{"formula": "PdMg2F8", "sg": "C2/m", "case": "(11-1) facet, top layer F, then F", "xc": "r²SCAN", "out-of-plane displacement of outer fluorine atoms (positive away from the slab centre) [Å]": 0.19}
{"formula": "Ag2CeGe2", "sg": "I4/mmm", "case": "(101) facet, top layer half a layer of Ce, then Ag", "xc": "r²SCAN", "out-of-plane displacement of outer cerium atoms (positive away from the slab centre) [Å]": -0.37}
{"formula": "Pt2TmSi2", "sg": "I4/mmm", "case": "(001) facet, top layer half a layer of Tm, then Si", "xc": "r²SCAN", "out-of-plane displacement of outer thulium atoms (positive away from the slab centre) [Å]": -0.38}
{"formula": "TmFeO3", "sg": "Pnma", "case": "(121) surface, ending in O over 2 O, O and O", "xc": "r2SCAN+U", "out-of-plane displacement of outer oxygen atoms (positive away from the slab centre) [Å]": -0.08}